First-principles data

PET-MAD-S 1.6 (machine-learned potential) run on monoclinic ordered Zr0.5Hf0.5Si in #11 finished: V/N = 17.3 A^3/atom
r2SCAN meta-GGA run on orthorhombic ordered Ge0.375Si0.625 in #38, under biaxial strain of +1.5% in the (001) plane finished: theoretical direct band gap = 0.586 eV